Computed values

At the DFT-r2SCAN level, CuNi₂AuIn₂ (Cmmm) (on the lattice of PdNi2AuIn2) shows a R(589 nm) of 58.63 %, an index of refraction at 589 nm of 2.343, an extinction coefficient κ (λ = 589 nm) of 3.388, an index of refraction at 193 nm of 1.046 and an extinction coefficient κ (λ = 193 nm) of 1.794.
According to DFT-r2SCAN, Y3PdAg2 (P4/mmm) (on the lattice of Y3PdZn2) has a R(589 nm) of 50.14 %, an index of refraction at 589 nm of 1.405, an extinction coefficient κ (λ = 589 nm) of 2.343, an index of refraction at 193 nm of 1.619 and an extinction coefficient κ (λ = 193 nm) of 2.149.
At the DFT-PBEsol level, CaGaP₂O₈ (C2/m) shows a R(589 nm) of 4.011 %, an index of refraction at 589 nm of 1.457, an extinction coefficient κ (λ = 589 nm) of 0.186, an index of refraction at 193 nm of 2.121 and an extinction coefficient κ (λ = 193 nm) of 0.167.
According to DFT (LDA), NbAg (P4/mmm) has a R(589 nm) of 58.97 %, an index of refraction at 589 nm of 2.390, an extinction coefficient κ (λ = 589 nm) of 3.436, an index of refraction at 193 nm of 1.350 and an extinction coefficient κ (λ = 193 nm) of 1.829.